At the r2SCAN level, the (110) surface of Zr4Cu3 [I4/mmm] shows a vacuum work function of 3.95 eV. According to r2SCAN, a Sr4PdBi8(1 1 3) slab [No. 25] (remark: on the Pd side of (113), S next to Sr, H to Bi and Sr) has an E_ads(dissociated H2S, adjacent fragments, r2SCAN) of -0.66 eV. At the r²SCAN+rVV10 level, K2Ga4O7 [No. 15] shows a ρ of 3.98 g/cm³, a ΔE vs. competing phases of 98 meV per atom and a cohesion energy of 4.61 eV atom⁻¹. According to r2SCAN, a Pt3Ge(3 0 1) slab [No. 140] has an E_surf of 1.48 J/m². According to r²SCAN+rVV10, a beta-BeO(1 0 0) slab (atoms: as cut) has an ionization energy (IE) calculated with a semilocal XC functional of 6.31 eV and an EA (semi-local DFT) of -1.69 eV. Experiment gives BeO (P63mc) an electron affinity of 1.5 eV. According to r2SCAN, a Ba2AlGe2(1 1 1) slab [No. 12] has a vacuum work function of 2.13 eV. According to LDA, Hf2Al3C4 [P63/mmc] has an E_f of -0.56 eV atom⁻¹. At the the study of doping limits (r²SCAN, against HSE06's band edges) level, YAlO3 [No. 62] shows an n-type Fermi-level limit below EC of 1.71 eV and a p-type Fermi level limit above Ev of 0.86 eV. According to r²SCAN+rVV10, 1T-HfS2 has a V/N of 22.4 Å³/atom. At the r²SCAN+rVV10 level, a MgCd4Te5(1 0 1) slab [No. 119] shows an E_surf of 0.45 J/m². At the LDA level, a Ti2MoIr(2 1 1) slab [No. 225] shows a vacuum work function of 4.23 eV. According to r2SCAN, a Ge7Si(1 1 1) slab [No. 215] (remark: may be polar) has an E_surf of 1.33 J/m². At the HSE06+D3 level, K3BP2 [No. 15] shows a net spin moment of 0.00 Bohr magnetons per atom. According to RPA, on RPBE's structures, a Pd5PbP(0 0 1) slab [No. 123] has an adsorption energy of OH in the random phase approximation of 0.33 eV. At the r²SCAN+rVV10 level, Hg2BeTe3 [No. 44] shows a G-modulus of 19 GPa and a Young's modulus of 51 GPa. At the r2SCAN level, Hf2RuAl3 [No. 194] shows a ρ of 8.94 g/cm³, a ΔE vs. competing phases of -21 meV per atom, a cohesion energy of 5.62 eV atom⁻¹ and a total density of states (TDOS) at EF of 0.58 per eV per atom. According to r2SCAN, a BiPtSe(1 0 0) slab [No. 198] has a meta-GGA (r2SCAN) adsorption energy for *O of 1.699 eV, an E_ads of OOH (r2SCAN) of 3.76 eV and a r2SCAN adsorption energy of O relative to that of OOH of -2.06 eV. According to r²SCAN+U, BaFeF4 [No. 36] has an E_f of -3.38 eV atom⁻¹. At the HSE06 level, NdH2Cl [No. 166] (remark: 4f levels left out) shows a calculated smallest direct gap of 2.69 eV and a calculated energy gap including spin-orbit interaction of 2.56 eV. According to HSE06, GaSiSe3 [R-3] has a calculated energy band gap of 1.59 eV. At the G₀W₀@r²SCAN level, BaCaGa4O8 [Imm2] shows a calculated G₀W₀ quasiparticle band gap of 5.84 eV. At the r2SCAN level, a HfZrN(1 1 0) slab [No. 31] shows an E_surf of 2.56 J/m². According to r²SCAN+rVV10, ScV3O9 [No. 11] has a net spin moment of 0.00 Bohr magnetons per atom. At the r2SCAN level, Ta4Nb3Co6 [No. 166] shows a ρ of 12.14 g/cm³, a ΔE vs. competing phases of 45 meV per atom, a cohesion energy of 6.24 eV atom⁻¹ and a total density of states (TDOS) at EF of 0.88 per eV per atom. According to r²SCANh, Ag16AlB15Se32 [No. 82] has a calculated energy band gap of 2.67 eV. According to r²SCAN+rVV10, CaPtSb [Pnma] has a bulk modulus K of 95 GPa. At the r²SCAN+rVV10 level, a RbLaSe4(1 1 1) slab [No. 125] shows an E_surf of 0.50 J/m². According to r2SCAN, a TaGa(1 5 0) slab [No. 63] has a vacuum work function of 3.94 eV. At the r²SCAN+rVV10 level, a CuAuTe4(1 1 0) slab [No. 13] shows an E_surf of 0.52 J/m². At the r2SCAN level, the (001) surface of Zr4CuN2 [Cmcm] shows an E_surf of 2.23 J/m². According to r²SCAN+rVV10, LiAg7Cd4Si4Te8Se8 [No. 1] has an E_f of -0.35 eV atom⁻¹. At the r2SCAN level, Zr8C4O3 [No. 12] (remark: −3.70 eV and −4.10 eV on other faces) shows an E_ads of CO (r2SCAN) of -3.867 eV.